α-quartz SiO2 (P3_221, no. 154), interstitial lithium (Li(i)), Δμi = 0 for all elements, relative to the elemental phases / r2SCAN with HSE06 band edges (remark: a lower state may be missing; not checked against measurements) / formation energy with the Fermi level at midgap -1.86 eV / lowest-formation-energy charge state at midgap 1 e
low-density amorphous InGaZnO4 (4.75 g/cm³), In atom (with a share of the trapped electrons; neighbours O at 2.09, 2.13, 2.22 and 2.23 Å; nearest metal In at 2.72 Å; 3.64 Å from the defect) at interstitial H (charge -1; as a hydroxyl; nearest metals Ga at 2.4 Å, Zn at 2.6 Å, In at 2.8 Å, Zn at 3.3 Å and Zn at 3.4 Å) / LAK on r2SCAN geometries (remark: such values missed their lab check, which had only other elements; a learned potential made the glass; metals trap two of the electrons, and in HSE06 such forms are almost never as stable as charge +1; includes a lasting rearrangement of the glass; the sign means little, as η is near 1) / ¹¹⁵In nuclear quadrupole coupling constant (C_Q) -265 MHz / electric-field-gradient (EFG) asymmetry η 0.97